1. pristine Ru(0001), reaction Hf(NMe2)4 → C8H23HfN4* + H* (by C-H scission; Hf(NMe2)4 = tetrakis(dimethylamido)hafnium) at a full inhibitor layer of methanesulfonic acid (bound by MeSO3H → CH3SO3* + ½ H2; 5.7 per nm²), supercell area of 1.57 nm²: rev-vdW-DF2//r²SCAN+rVV10 (remark: not checked against measurements; a product has no bond to the surface, and might desorb; includes a rearrangement of the surface; the inhibitors move aside, over an unknown barrier) reaction energy to the adsorbed products, relative to the separated reactants -1.56 eV